According to HSE, SrV3O9 (C2221) has a calculated minimum direct band gap of 1.57 eV and a calculated band gap including spin-orbit coupling of 1.54 eV.

At the r2SCAN+rVV10 level, the (0 0 1) surface plane of tetragonal BiOI shows an ionization potential (IP) of 6.6 eV.

At the PBEsol, with HSE06's band energies level, WMoS4 (Pmma) (carriers: electrons) shows a μw (n-type) of 60 cm²/Vs, an electron transport relaxation time τe of 13 fs, a thermopower magnitude at an electron density of 10¹⁸ cm⁻³ from the same model of 490 μV K⁻¹ and an n-type density-of-states effective mass from HSE06 bands of 1.46 m₀.

According to HSE, Ru2ZnGa4Ge (P42/m) has a calculated minimum direct band gap of 1.15 eV, a mass per unit volume of 7.37 g/cc and a decomposition energy ΔEd (compound minus competing phases) of 30 meV/atom.

At the r²SCAN level, Mg3Al2B8O (R-3m) shows a formation energy from the elements of -0.6 eV per atom.

According to r2SCAN+rVV10, Tl4Si2Te5Se (C2) has a formation energy from the elements of -0.3 eV per atom.

At the r2SCAN+rVV10 level, NaIn2S3 (Immm) shows a signed spin polarisation of the current (majority +, minority −) of 0.00 %, a √⟨v_F²⟩ of 7.92 10⁵ m/s, a lowest plasma frequency ωp along any direction of 1.52 eV, a ρ × λ of 28.9 10⁻¹⁶ Ω m², a ρλ along the best axis of 18.2 10⁻¹⁶ Ω m² and a ρ × λ (worst-case axis) of 155.7 10⁻¹⁶ Ω m².

According to r2SCAN+DMFT at 600 K with no U on the anions and a fixed double counting, paramagnetic, from the conductivity under 0.5 eV, TiTaO4 (Cmm2) (double counting: fixed, bands: r2scan, kelvin: 600, wavelength: 5000) has a plasma energy from the DMFT conductivity integrated up to 0.5 eV of 1.77 eV.